| crystal | case | functional | remark | result |
|---|---|---|---|---|
| (101) surface of α-cristobalite SiO$_2$ with 4.9 fluorine atoms per square nanometer | etch step (*O)2SiF2 + Cl2(g) → (*O)SiClF2 + *OCl (Cl2 breaking the Si-O back bond; once the site has reacted with 1 HF), 1.63 nm² supercell | RPBE//r²SCAN+rVV10 | not checked against measurements | E$_{ads}$ of the reactant (negative if bound) 0.17 eV; product energy relative to the separated reactants 1.63 eV; energy change on forming the product from the separated reactants at the most favourable site identified 1.52 eV |
| Ge(100)-(2×1), with one Cl on each dimer atom | etch step Br(g) → Br (on the site's own Ge), with none of the surface's bonds parted (the first reaction of Br• near the Ge-Ge dimer bond of (*Ge)2(*GeCl)GeCl), 1.28 nm² cell | HSE06-D3(BJ)//r²SCAN+rVV10 with a ωB97M-V cluster correction | not checked against measurements; without the halogen atom's spin-orbit coupling | reactant adsorption energy before reaction (negative means binding) -0.14 eV |
| hydroxylated β-Ga$_2$O$_3$(010) with 5.8 terminal and 5.8 bridging OH per nm² | etch step *Ga + *OH + HBr(g) → *Ga-Br + H2O(g) (HBr turning OH into H2O), 1.37 nm² supercell | rev-vdW-DF2//r²SCAN+rVV10 | not checked against measurements | E$_{ads}$ of the reactant (negative if bound) -0.36 eV; relative energy of the separated products (separated reactants = 0) -0.11 eV; reaction energy from separated reactants to separated products at the most favorable site found -0.67 eV; ΔE$_{rxn}$ from isolated reactants to adsorbed products (before desorption) -1.34 eV |
| β-Si$_3$N$_4$(0001) with a mixed termination of 6.0 NH$_2$ nm⁻² and 6.0 NH nm⁻² | etch step (*N)2SnF2 + HF(g) → (*N)SnF3···*NH (HF adding across the Sn-N back bond; once the site has reacted with 1 HF; Sn in place of the reacting Si atom; the site also has a dative bond to *NH2), 1.50 nm² supercell | HSE06-D3(BJ)//r²SCAN+rVV10 | not checked against measurements | E$_{ads}$ of the reactant (negative if bound) -0.75 eV; product energy relative to the separated reactants -0.71 eV |
| hydroxylated α-Al$_2$O$_3$(0001) slab carrying 15.3 bridging OH groups per square nanometre | reaction O-H* + Ge2H6 → O-GeH3* + GeH4 (first ligand exchange; GeH3 = germyl), 1.37 nm² surface cell | RPBE//r²SCAN+rVV10 | not checked against measurements | E$_{ads}$ before reaction (negative = bound) 0.22 eV; ΔE from infinitely separated reactants to infinitely separated products 0.73 eV; reaction energy from separated reactants to separated products at the most favorable site found 0.49 eV; E(adsorbed products before desorption) − E(separated reactants) 0.89 eV; energy cost of releasing the product molecule from the surface into the gas phase -0.16 eV |
| hydroxylated monoclinic HfO2(-111), with 2.3 terminal OH and 2.3 bridging OH per nm² | reaction O-Ta(NtBu)(NEt2)2* + H2O → O-Ta(NtBu)(NEt2)(OH)* + HNEt2 (co-reactant's ligand exchange; following O-H* + Ta(NtBu)(NEt2)3 → O-Ta(NtBu)(NEt2)2* + HNEt2; the grafted Ta is bonded to two O of the surface), 1.31 nm² cell | r²SCAN+rVV10 | not checked against measurements | reactant adsorption energy (negative if bound) -1.27 eV; reaction energy after desorption of the gaseous product, relative to the separated reactants -0.84 eV; reaction energy at the most stable site found, from separated reactants to separated products -1.03 eV; energy of reaction from isolated reactants to adsorbed products, before any product desorbs -1.17 eV; E$_{des}$ (product) 0.33 eV |
| hydroxylated rutile SnO$_2$ (110) surface with terminal and bridging OH densities of 4.7 and 4.7 nm⁻² respectively | reaction O-H* + Sn(dmamp)2 → O-Sn(dmamp)* + Hdmamp (first ligand exchange; dmamp = 1-dimethylamino-2-methyl-2-propoxo), surface cell area 1.29 nm² | r²SCAN+rVV10 | not checked against measurements; sensitive to the slab's thickness | reactant adsorption energy (negative if bound) -1.31 eV; reaction energy after desorption of the gaseous product, relative to the separated reactants -0.81 eV; reaction energy at the most stable site found, from separated reactants to separated products -1.00 eV; energy of reaction from isolated reactants to adsorbed products, before any product desorbs -0.85 eV; E$_{des}$ (product) 0.03 eV |
| hydrogen-passivated Si$_{0.5}$Ge$_{0.5}$(100)-2×1 surface with a single H bonded to every dimer atom | etch step (*Ge)2(*SiH)Ge• + HBr(g) → (*Ge)2(*SiH)GeBr + H(g) (the dangling bond taking Br from HBr), 1.22 nm² supercell | HSE06-D3(BJ)//r²SCAN+rVV10 | not checked against measurements; one random arrangement of the alloy | E$_{ads}$ of the reactant (negative if bound) -0.32 eV; relative energy of the separated products (separated reactants = 0) 0.49 eV; ΔE$_{rxn}$ from isolated reactants to adsorbed products (before desorption) 0.47 eV; energy required to desorb the volatile reaction product 0.01 eV |
| (2×1) Si(100) with one fluorine atom chemisorbed on each atom of the surface dimers | etch step (*O)(*Si)(*SiF)SiF + HF(g) → (*O)(*Si)SiF2 + *SiHF (HF breaking the Si-Si dimer bond; O inserted in one of its back bonds), 1.18 nm² supercell | HSE06-D3(BJ)//r²SCAN+rVV10 | not checked against measurements | E$_{ads}$ of the reactant (negative if bound) -0.36 eV |
| uncovered In$_{0.5}$Ga$_{0.5}$As (110) crystal face | etch step *GaF + HF(g) → *GaF-F + H (on 1 As) (HF splitting its H-F bond; once the site has reacted with 1 HF), 1.46 nm² supercell | rev-vdW-DF2//r²SCAN+rVV10 | not checked against measurements; the alloy is an ordered stand-in | E$_{ads}$ of the reactant (negative if bound) -0.95 eV; product energy relative to the separated reactants -0.19 eV |
| bare AlN(10-10) | reaction MeOH → OMe* + H* (dissociative adsorption), 0.93 nm² cell | rev-vdW-DF2//r²SCAN+rVV10 | not checked against measurements | reactant adsorption energy (negative if bound) -1.47 eV; reaction energy from separated reactants to product -2.90 eV |
| MgF2(110) | ligand transfer F* + SOCl2 → Cl* + SOFCl, which hands Cl to a top Mg atom (originally bonded to 5 F), 1.58 nm² cell | rev-vdW-DF2//r²SCAN+rVV10 | not checked against measurements | reactant adsorption energy before reaction (negative means binding) -0.93 eV; energy of reaction from the isolated reactants to the adsorbed products, without desorption 0.12 eV; energy change of reaction at infinite separation of reactants and products, using the lowest-energy form of the surface found 0.92 eV |
| m-WO$_3$(001), clean surface | etch step CF4(g) → CF3 (on 1 O) + F (on 1 W) (CF4 breaking its C-F bond), surface unit cell of 1.08 nm² | HSE06-D3(BJ)//r²SCAN+rVV10 | not checked against measurements | reactant adsorption energy before reaction (negative means binding) -0.25 eV; reaction energy relative to the separated reactants -0.01 eV |
| otherwise bare GaSb(110) | reaction H2(g) + CH3* → H* + CH4(g) (exchange with a surface group; the molecule's H atom bonds to the surface group's C atom, and the rest of the molecule stays on the surface) at a surface Ga atom, H* on an Sb next to the site, 1.58 nm² cell | ωB97M-V//r²SCAN+rVV10 | not checked against measurements | reactant adsorption energy (negative if bound) -0.12 eV; reaction energy after desorption of the gaseous product, relative to the separated reactants -0.03 eV; reaction energy at the most stable site found, from separated reactants to separated products -0.34 eV; energy of reaction from isolated reactants to adsorbed products, before any product desorbs -0.27 eV; E$_{des}$ (product) 0.24 eV |
| bixbyite In$_2$O$_3$(111) with a bridging hydroxyl coverage of 3.4 OH/nm² | reaction O-H* + Ti(OiPr)4 → O-Ti(OiPr)3* + iPrOH (first ligand exchange), surface cell area 1.78 nm² | ωB97M-V//r²SCAN+rVV10 | not checked against measurements; a more strongly bound state lies off this path | reactant adsorption energy (negative if bound) -2.45 eV |
| InP(110) at zero adsorbate coverage | etch step CH3Cl(g) → CH3 (on 1 P) + Cl (on 1 In) (CH3Cl breaking its C-Cl bond), surface unit cell of 1.47 nm² | HSE06-D3(BJ)//r²SCAN+rVV10 | not checked against measurements | reactant adsorption energy before reaction (negative means binding) -0.63 eV; reaction energy relative to the separated reactants -1.88 eV |